Calculated properties

RPBE on rescaled r2SCAN geometries run on cubic OsSi (Pm-3m, #221), freestanding 1.1 nm thick membrane with (111) surface orientation, made, 13 atomic layers, symmetric Si termination (remark: this method missed its lab check on elements' work functions) finished: Φ = 5.02 eV
TASK on r2SCAN geometries run on Si3Ge:Al (P-4m2, [Al] = 1.9×10²⁰ cm⁻³, 0.521% of Si sites), chemically ordered alloy, neutral supercell dopants, site coordinated by 2 Si + 2 Ge, host r2SCAN lattice constants, mm2 site symmetry, SOC neglected (remark: not checked against measurements; another form is close in energy, and other methods may prefer it) finished: depth of EF below the valence-band edge for rigid undoped-host bands with the same hole count = 0.138 eV, g(EF) of the undoped host in the rigid-band model at equal hole concentration = 2.3e+21 per eV per cm³
optB88-vdW//rev-vdW-DF2 run on the reaction NiCp(NO)* → Ni(NO)* + (Cp)* on Al/Ni-terminated NiAl(110) precovered with 2.1 CH3CH(CH2)CH3 per nm², 0.94 nm² cell (remark: the same calculation in rev-vdW-DF2 missed its lab check on clean surfaces' barriers; a lower path may have been missed; DFT didn't follow the whole path) finished: reaction barrier measured from the adsorbed reactant = 2.48 eV, transition-state energy relative to the gas-phase reactant = 0.02 eV
r2SCAN+rVV10//rev-vdW-DF2 run on reaction Co(iPr-dad)2* → Co(iPr-dad)* + iPr-dad* on Co/Si-terminated CoSi(100) precovered with 0.6 iPr-dad per nm², 1.56 nm² cell, iPr-dad: 1,4-diisopropyl-1,4-diazabutadiene (remark: the same calculation in rev-vdW-DF2 missed its lab check on clean surfaces' barriers; the energy of spin polarization is rev-vdW-DF2's; close to its periodic image, so may depend on the cell's size; a lower path may have been missed; only an estimate, as no saddle converged; the slab's lower magnetic state isn't used; may be off by tenths of an eV, from the treatment of spin) finished: reaction barrier measured from the adsorbed reactant = 1.65 eV
r2SCAN ΔSCF run on W(001)/orthorhombic Hf0.5Zr0.5O2/W(001) stack, O atom (bonded to 1 Hf at 1.98 Å and 1 Zr at 1.99 Å with an angle of 153°; 2.8 Å from the defect's centre; 4.2 Å into the orthorhombic Hf0.5Zr0.5O2 from the electrode's outer plane that the polarization points away from) at N on O's site (1.8 Å into the orthorhombic Hf0.5Zr0.5O2 from the electrode's outer plane that the polarization points away from) in a stack (remark: atoms' shifts narrowly missed their lab check; one small model of the interface; the shift's zero is unsure by a few tenths of an eV) finished: O 1s XPS shift relative to the mean line of pristine orthorhombic-phase Hf0.5Zr0.5O2, 3 to 5.5 Å from the metal = -0.95 eV
r2SCAN+rVV10 run on Sc,V-codoped polar orthorhombic HfO2 (Pca2₁) with 9.38% Sc and 9.38% V on the cation sites, zero stress, one Hf26Sc3V3O64 special quasirandom structure (SQS) finished: orientationally averaged static dielectric constant, clamped cell = 29.6, static dielectric constant along the long a axis at fixed strain = 26.6, ε22(0), electronic plus ionic, at fixed strain = 30.4, clamped static relative permittivity along the polar axis c = 31.9
RPBE//rev-vdW-DF2 run on reaction AlH3(N(CH3)3)* → AlH2(N(CH3)3)* + H* on Al-terminated γ-TiAl(110) precovered with 8.8 Cl per nm², supercell area of 1.37 nm² (remark: the surface itself rearranges; the layer rearranges into a lower form than its reference; an adsorbed state may be short-lived; it may split as it lands; the layer has a lower arrangement that the search missed; counts from the reactant's rearranged layer; the search may have missed a lower arrangement of the layer; may include a further rebuilding of the surface; the layer is metastable; no saddle, as the path falls straight to the products) finished: E_max(proposed path) − E(adsorbed reactant) = 0.57 eV
HSE06 + one-dimensional multiphonon theory run on c-In2O3, complex of a Mo-on-In substitution and an In vacancy, at In sites with 6 O neighbors (average 2.18 Å) and 6 O neighbors (average 2.19 Å), spin moment 1 μB in the +1 charge state and 0 μB in the 0 charge state (remark: one charge is never the lowest (negative U); the carrier changes its orbital on the way; the host also self-traps holes; from an extrapolated curve; such values missed their lab check badly, and real capture can be far faster) finished: σp (direct multiphonon, 300 K, q = 0) = 7e-15 cm², σp (direct multiphonon, 150 K, q = 0) = 1.1e-14 cm², σp (direct multiphonon, 450 K, q = 0) = 5e-15 cm², Cp (300 K, direct multiphonon capture, defect charge q = 0 before capture) = 3.7e-08 cm³/s, activation energy of the hole capture cross section near 300 K for charge state 0 = -0.02 eV
r2SCAN on HSE06 geometries run on tetragonal HfSiO4 (I4_1/amd, #141), complex of an Al-on-Si substitution and a Ti-on-Hf substitution, charge +1, spin 1, about C1 symmetry, nucleus: O with 1 Si at 1.65 Å, 1 Hf at 2.18 Å and 1 Ti at 2.29 Å, 4.03 Å from the atom with the most spin finished: integrated spin magnetization in the atom's Voronoi volume = 0.328 electrons
HSE run on HfZrO4 (Pc), La on Hf's site next to Ta on Hf's site, an ordered alloy, in its lowest form at each charge (remark: the supercell may bias an open shell's anisotropy; not checked against measurements) finished: CTL (0/-1) referenced to the valence band edge, cell volume changed hydrostatically by -1.5% = 4.903 eV, CTL (0/-1) referenced to the valence band edge, cell volume changed hydrostatically by +1.5% = 4.811 eV, Fermi level above EV at which the stable charge state changes between 0 and -1, with -2% biaxial strain in the (001) plane = 4.873 eV, Fermi level above EV at which the stable charge state changes between 0 and -1, with +2% biaxial strain in the (001) plane = 4.868 eV, thermodynamic transition level ε(0/-1) relative to the valence band maximum, uniaxial stress along [100] giving -1% strain = 4.822 eV, thermodynamic transition level ε(0/-1) relative to the valence band maximum, uniaxial stress along [100] giving +1% strain = 4.881 eV
PW6B95-D3(BJ)//ωB97X-D3(BJ) run on the reactant complex of the gas-phase protolysis Cu(acac)2 + HN(CH3)2 → Cu(N(CH3)2)(acac) + Hacac, doublet; Hacac: acetylacetone (enol), acac: acetylacetonate (remark: not checked against measurements) finished: ΔH_298 with respect to the isolated reactants = -48.1 kJ mol⁻¹
HSE run on rutile SnO2, Y-on-Sn substitution, charge 0, spin 1/2, about Cs symmetry, nucleus: Sn with 6 O at 2.06 to 2.08 Å, 3.63 Å from the atom with the most spin (remark: the isotropic part lacks core polarization) finished: isotropic ¹¹⁹Sn hyperfine coupling constant A_iso = 13.3 MHz, anisotropic part (A∥ − a)/2 of the ¹¹⁹Sn hyperfine interaction = -0.47 MHz
B3LYP-D4/C-PCM run on the second transition state in the aqueous cleavage of the Si-N bond of SiF3-NHSiH3 (a cluster model of silicon nitride) by water, no further explicit waters, etchant at 1 mol/L, associative path; at this point: Si-N breaks finished: silicon–nitrogen separation along the bond to the leaving group = 2.995 Å, magnitude of the imaginary wavenumber = 96 cm⁻¹
BEEF-vdW on rev-vdW-DF2 geometries run on monoclinic ZrO2(-111) hydroxylated to 4.5 bridging OH nm⁻², ordered monolayer of the silanetriol C4H12O3Si (O-H* + R-Si(OH)3 → O-Si(OH)2R* + H2O, R = butyl), 4.51 molecules per square nanometre, with 2 in the computational cell (remark: this kind of calculation missed its lab check; such changes were mostly too negative; the silanes aren't cross-linked; includes a rearrangement of the surface) finished: vacuum level shift ΔE_vac on coating, excluding band bending = 0.00 eV
HSE06 on r2SCAN geometries run on AlP (F-43m) with Zn on 3.12% of the Al sites (7.6×10²⁰ cm⁻³), periodic array of neutral dopants, at the undoped r2SCAN lattice, no spin-orbit coupling (remark: this method missed its lab check) finished: calculated doping-induced band gap change between the host-like band edges = -0.073 eV
HSE06-D3(BJ)//r2SCAN+rVV10 run on Cl-terminated Ge(110), neutral Al atom on Ge's site, 1.36 nm² supercell (remark: r2SCAN+rVV10 missed its lab check; includes the strain of a crowded layer) finished: ΔE_seg from layer 6 to layer 2, negative when the atom prefers layer 2 = 0.07 eV, subsurface segregation energy from layer 6 to layer 3, negative if favored = 0.01 eV, fourth-layer segregation energy, referenced to the sixth layer, negative if favourable = -0.01 eV
RPBE run on manganese cluster containing 5 atoms, supported on copper(100), adsorption only, no surface reaction (remark: the same calculation in r2SCAN+rVV10 missed its lab check) finished: flat-lying to heaped or upright conversion energy = 0.52 eV
r2SCAN on HSE06 geometries run on C (Fd-3m), Os on C's site, charge -1, spin 1/2, about C3v symmetry, nucleus: C with 4 C at 1.54 to 1.56 Å, 3.08 Å from the atom with the most spin, mean of 3 alike finished: integrated spin magnetization in the atom's Voronoi volume = 0.005 electrons
harmonic transition-state theory on RPBE//rev-vdW-DF2 run on reaction Al(hfac)I* → AlI* + hfac* on Al/Cu-terminated θ-CuAl2(101), hfac: hexafluoroacetylacetonate (remark: the surface itself rearranges) finished: log10(k1/s⁻¹), forward step, T = 200 °C = 0.3, log10(k1/s⁻¹), forward step, T = 300 °C = 2.7, log10(k1/s⁻¹), forward step, T = 400 °C = 4.3, log10 of the reverse reaction rate per site in s⁻¹ at unit coverages and 300 °C = 10.5
HSE06 + one-dimensional multiphonon theory run on zinc-blende CdTe (F-43m), Ru on Cd's site, net spin 1 μB at charge +1 and 2 μB at charge 0, in a metastable form at charge 0 (remark: from an extrapolated curve; such values missed their lab check badly, and real capture can be far faster) finished: σp (direct multiphonon, 300 K, q = 0) = 9.3e-16 cm², σp (direct multiphonon, 150 K, q = 0) = 9.4e-17 cm², σp (direct multiphonon, 450 K, q = 0) = 2e-15 cm², Cp (300 K, direct multiphonon capture, defect charge q = 0 before capture) = 1.2e-08 cm³/s, activation energy of the hole capture cross section near 300 K for charge state 0 = 0.06 eV
r2SCAN+rVV10 run on single Co adatom on Si(100)-(2×1), with one OH and one H on each dimer, and every OH on the same side of the row, surface reactions not excluded (remark: this method missed its lab check; an atom lies within the surface; it reacts with the surface, and a lower structure may well be missing) finished: adatom binding energy Eb, free-atom reference (positive = bound) = 3.73 eV
HSE06 (partly with r2SCAN force constants) + T-matrix and Boltzmann transport run on sapphire (Al2O3), Zr-on-Al substitution, neutral charge state, 1 unpaired electron, defect concentration 1 × 10²⁰ cm⁻³ (remark: the same calculation in r2SCAN missed its lab check; leaves out scattering by the defect's spin or reorientation) finished: mode-averaged phonon-defect scattering rate at 2 THz with only the interatomic force constants (IFCs) perturbed = 1.4 ns⁻¹, mode-averaged phonon-defect scattering rate at 3 THz with only the interatomic force constants (IFCs) perturbed = 8.3 ns⁻¹, mode-averaged phonon-defect scattering rate at 4 THz with only the interatomic force constants (IFCs) perturbed = 32 ns⁻¹, mode-averaged phonon-defect scattering rate at 6 THz with only the interatomic force constants (IFCs) perturbed = 170 ns⁻¹, mode-averaged phonon-defect scattering rate at 8 THz with only the interatomic force constants (IFCs) perturbed = 140 ns⁻¹, mode-averaged phonon-defect scattering rate at 12 THz with only the interatomic force constants (IFCs) perturbed = 140 ns⁻¹
CCSD(T)//ωB97X-D3(BJ) run on the gas-phase dissociation Pd(allyl)2 → Pd(allyl) + allyl (remark: not checked against measurements) finished: ΔE_diss(0 K) = 3.26 eV
B2GP-PLYP-D3(BJ)//ωB97X-D3(BJ) run on gas-phase dissociation MgCp(vinyl) → Mg(vinyl) + Cp (remark: not checked against measurements) finished: ΔE_diss(0 K) = 3.64 eV